Simulation summary

r2SCAN run on Li2Ni3Zn4 in P-3m1, (10-13) surface, no spin finished: surface energy = 1.28 J/m2